| Formula | Case | Theory | Remark | Zr 3d5/2 BE (vs. E_vac of the adsorbate-free surface, one-point calibration to experiment) [eV] |
|---|---|---|---|---|
| hydroxylated (111) surface of MgO with a bridging OH coverage of 13.1 nm⁻² | Zr atom (bonded to 4 Cl, and to 3 O of the surface) of intact adsorbed ZrCl4, adsorbate coverage of 1.09 per nm² | PBEsol ΔSCF on r2SCAN+rVV10 geometries | its lab check passed, but had no case like this; its calibration, in a metal, may not carry over; less sure for a transition metal in a compound | 184.61 |
| hydroxylated m-ZrO2(001) slab with 7.5 bridge-bonded OH per nm² of surface | surface Zr atom (bonded to 6 O, and to N of the adsorbate; 1.0 Å below the adsorbate-free surface's top heavy atom) beside the adsorbed product of the step O-H* + Zr(NMe2)4 → O-Zr(NMe2)3* + HNMe2, adsorbate coverage of 0.93 per nm² | PBEsol ΔSCF on r2SCAN+rVV10 geometries | its lab check passed, but had no case like this; its calibration, in a metal, may not carry over; the product may have lower forms; less sure for a transition metal in a compound | 186.10 |